With a mean-field microkinetic model on RPBE//rev-vdW-DF2 (worse than guessing on published processes), we obtain for thermal ALD of TiN on N/Ti-terminated TiN(100) from TiCpCl3, then (CH3)3CNH2 (doses: 10 Pa for 2 s then 100 Pa for 10 s, with 5 s purges) (remark: this model missed its lab check; the model lacks some of a nitride's states, so a lack of growth may be false; the model has no sink for the precursor's carbon, so any that stays limits growth; no growth of TiN, with solid C favoured; that may be false, as this functional puts deposition too far uphill) a net growth per cycle (GPC) of N at 400 °C of 0.00 atoms/nm² and a net growth per cycle (GPC) of Ti at 400 °C of 0.00 atoms/nm².